DFT results

compound; case; theory; remark; result
CH3NCH on the (111) surface of rhodium; -; rev-vdW-DF2; this method missed its lab check; formation energy (gas-phase references: CH4, NH3, H2) 1.58 eV
dissociative electron capture by gaseous CCl2I to give CCl2 + I⁻; -; ωB97M-V//ωB97X-D3(BJ); not checked against measurements; thermochemical threshold at 0 K -1.42 eV
Σ7(321)[-111] symmetric tilt GB of CsCl-type NiAl with Cl replacing Ni; 1.09 solute atoms per nm²; r2SCAN meta-GGA; not checked against measurements; most-stable-site segregation energy, bulk NiAl same-site reference, negative when bound -1.59 eV
an isolated pair of neutral He and La atoms; lowest electronic state found, head-on collision, by centre-of-mass energy; scalar-relativistic MP2; not checked against measurements; "r_min(E = 1 eV) 1.967 angstrom; r_min(E = 3 eV) 1.645 angstrom; r_min(E = 10 eV) 1.311 angstrom; r_min(E = 30 eV) 1.000 angstrom; r_min(E = 100 eV) 0.710 angstrom; r_min(E = 300 eV) 0.487 angstrom"
elementary step CH2CHCH* + * → CH2CHC* + H* on Ru(0001); -; rev-vdW-DF2; this method missed its lab check; ETS − EIS, with the adsorbed reactant as initial state 0.23 eV
third transition state in the aqueous cleavage of the Si-N bond of Si(OPO(OH)2)(OH)2-NHSiH3 (a cluster model of nitride in phosphoric acid) by water; "3 further explicit waters, in pure water, associative path; at this point: Si-N breaks"; B3LYP-D4/C-PCM; -; "distance between the central Si and the leaving N 2.552 angstrom; modulus of the imaginary frequency ωi 120 cm⁻¹"
nitrided SiO2 on Si(001); Si dangling bond (backed by three Si, a centre of the Pb family) near the interface, 1.0 Å into the Si from interface 1, total charge 0, reaction: Si• + H2 → Si-H + H; HISS; "one path at one site in one model; the released atom ends up bonded, not free; the same calculation in HSE06 missed its lab check"; "initial-state energy relative to the isolated neutral dangling bond and gas-phase H2 0.82 eV; energy at the top of the minimum-energy path relative to the unreacted neutral dangling bond and isolated H2 1.23 eV; relative energy of the final state (zero: separated neutral dangling bond and H2 gas molecule) 0.86 eV; reaction energy from isolated reactants to isolated products 1.25 eV"
amorphous HfO2 with 6.7 OH per nm²; "reaction O-H* + HfCp(NMe2)3 → O-Hf(C5H5)(NMe2)2* + HNMe2 (HfCp(NMe2)3 = (cyclopentadienyl)tris(dimethylamido)hafnium) at a full inhibitor layer of CF3COOH (bound by CF3COOH + OH* → C2O2F3* + H2O; 4.2 per nm²), 1.19 nm² cell, gas at 10 Pa"; transition-state theory on r²SCAN+rVV10; "not checked against measurements; a surface atom is drawn up, over an unknown barrier; an unconfirmed saddle; one patch of a glass that a learned potential made; with estimated vibrations"; "log10 of the net turnover frequency in s⁻¹ at 150 °C, neglecting competing reactions -16.9; log10 of the net turnover frequency in s⁻¹ at 250 °C, neglecting competing reactions -14.6; log10 of the net turnover frequency in s⁻¹ at 350 °C, neglecting competing reactions -13.0"
cubic diamond (C); substitutional Cl, charge +2, 1 unpaired electron, no free-carrier scattering, 1e20 defects/cm³; PBEsol (partly with r²SCAN force constants) + T-matrix and Boltzmann transport; "the same calculation in r2SCAN missed its lab check on dopants that give free carriers; leaves out scattering by the defect's spin or reorientation; from a small supercell, whose images affect the defect strongly; the force constants are rough"; "average inverse phonon lifetime due to defects at 4 THz 38 ns⁻¹; average inverse phonon lifetime due to defects at 6 THz 110 ns⁻¹; average inverse phonon lifetime due to defects at 8 THz 47 ns⁻¹; average inverse phonon lifetime due to defects at 12 THz 310 ns⁻¹; average inverse phonon lifetime due to defects at 16 THz 200 ns⁻¹; average inverse phonon lifetime due to defects at 24 THz 140 ns⁻¹"
SiClI2 adsorbed on Si-terminated C49-TiSi2(021) (axes a < c < b); -; rev-vdW-DF2; "this method missed its lab check; the surface itself rearranges; an adsorbate has partly split"; reaction energy of formation from gaseous HCl, SiH4, HI and H2 -3.51 eV
electron-induced dipolar dissociation of gaseous WOF into O⁻ and WF⁺; -; PBE0-D3(BJ)//ωB97X-D3(BJ); not checked against measurements; thermochemical threshold at 0 K 14.25 eV
amorphous mixed oxide of indium, gallium and zinc in the atomic proportions 1:1:4; "O atom (bonded to 1 Ga and 3 Zn; 2.93 Å from the defect) at an O vacancy holding one H (charge +1; as H on metal; the missing O was bonded to 1 In and 3 Zn; nearest metals Zn at 1.9 Å, Zn at 1.9 Å, Zn at 1.9 Å, In at 2.4 Å and Zn at 3.4 Å)"; LAK on r²SCAN geometries; "such values missed their lab check; a learned potential made the glass"; ¹⁷O quadrupole coupling constant (C_Q) -2.46 MHz